Computed values

NbN(100), initially unterminated, after 5.2 N/nm² were exchanged for 3 F each, cell area 0.78 nm² / r2SCAN+rVV10 (remark: a rebuilt layer, which a real surface needn't reach; the slab may be too thin) / back bonds broken per computational cell 6
Br adsorbed on clean Nb(110), coverage 9.8 nm⁻², cell area 0.92 nm² / r2SCAN+rVV10 / back bonds broken per computational cell 0